Cr3Co2SiC (space group Fd-3m), (110) surface by PBEsol => γ$_{surf}$ 3.14 J m⁻²